Calculated properties

1. TiGa [P4/mmm, No. 123]: rev-vdW-DF2 (remark: doubtful: it includes the strain energy of another functional's geometry) ΔEf -0.10 eV per atom
2. YSc3P4 [Pm-3m, No. 221]: HSE06 (remark: doubtful: it includes the strain energy of another functional's geometry) ΔEf -1.69 eV per atom
3. NbWB2 [Pmc21]: PBEsol ΔEf -0.65 eV per atom
4. La2Se2HF [P-6m2, No. 187]: RPA@r2SCAN ΔEf -2.43 eV per atom
5. In2Ga2P3Sb [R3m]: PET-OMAD-S (machine-learned potential) ΔEf -0.19 eV per atom
6. HfRhPtSi [I-4m2]: r2SCAN ΔEf -0.83 eV per atom
7. ordered In0.4Ga0.2Al0.4As [I-4m2, No. 119]: LDA ΔEf -0.33 eV per atom
8. NbAuPd [Cmme, No. 67]: rMS-RPBEl (remark: doubtful: it includes the strain energy of another functional's geometry) ΔEf -0.16 eV per atom
9. Sr3InPO3 [P63/mmc, No. 194]: optB86b-vdW (remark: doubtful: it includes the strain energy of another functional's geometry) ΔEf -1.76 eV per atom
10. AuSnSb [F-43m, No. 216]: PBEsol+D3 ΔEf -0.02 eV per atom
11. Zn3STe2 [Imm2]: PET-MAD-S 1.6 (machine-learned potential) ΔEf -0.70 eV per atom
12. Ca2Co3Pt [R-3m, No. 166]: LDA (remark: doubtful) ΔEf -0.24 eV per atom
13. RbRhS2 [P-3m1]: PET-OMAD-S (machine-learned potential) ΔEf -0.78 eV per atom
14. LiYSe2 [P-3m1, No. 164]: BLYP ΔEf -1.85 eV per atom
15. Sc4Y3N7 [R3m]: PET-OMat-S (machine-learned potential) ΔEf -1.84 eV per atom
16. Fe2CoSn3 [Cmmm, No. 65]: r2SCAN ΔEf 0.08 eV per atom
17. Y3Au2Ga [P4/mmm]: rev-vdW-DF2 ΔEf -0.84 eV per atom
18. ordered Mg0.5Cd0.25Zn0.25S [R3m, No. 160]: LDA (remark: doubtful: it includes the strain energy of another functional's geometry) ΔEf -1.08 eV per atom
19. Mg2ZnNi [P4/mmm, No. 123]: PET-OMat-S (machine-learned potential) ΔEf -0.11 eV per atom
20. MnAlSn [Pnma, No. 62]: PET-OMat-S (machine-learned potential) ΔEf 0.08 eV per atom
21. KLiSeO4 [F-43m, No. 216]: MACE-MPA-0+D3(BJ) (machine-learned potential) ΔEf -1.54 eV per atom
22. YRuSi [P-6m2, No. 187]: PBEsol ΔEf -0.64 eV per atom
23. Mg2Cd5Se2Te5 [R3m]: PBEsol ΔEf -0.57 eV per atom
24. CuAuS4Cl2 [C2, No. 5]: r2SCAN+D3(BJ) ΔEf -0.31 eV per atom